Calculated properties

Calculations on Sb2AsS2 (C2/m) with QSGW yield a calculated band gap of 0.89 eV.
Calculations on Al5Ru6Mo (Immm) with DFT (r2SCAN) yield a shear modulus of 123 GPa and a Young's modulus of 314 GPa.
With HSE06 with spin-orbit coupling where it matters, at 300 K, we obtain for BeGeP2 (I-42d) a density-of-states mass of the holes in HSE06 of 0.61 mₑ.
With DFT (r2SCAN), we obtain for Cu3YCa (Cmcm) a density of 5.18 g/cm³, an energy above competing phases of 29 meV/atom, a cohesive energy of 3.74 eV/atom and a states at Fermi level of 0.64 per eV per atom.